Computed values

When Cd6TeSe5 (space group Cm) is calculated with r2SCAN, the mh* (harmonic average over directions) is 0.281 m0, the frequency of the highest optical mode at Γ in the computed cell is 190.3 cm-1 and the alloy formation enthalpy from the R3m parent compounds CdSe and CdTe is 9.458 meV/atom.

We ran r2SCAN on AlInGaBSbAs3 (space group Pm) and found that its mh* (harmonic average over directions) is 0.149 m0, its frequency of the highest optical mode at Γ in the computed cell is 537.8 cm-1 and its alloy formation enthalpy from the Pm parent compounds AlInGaBAs4 and AlInGaBSb4 is -8.563 meV/atom.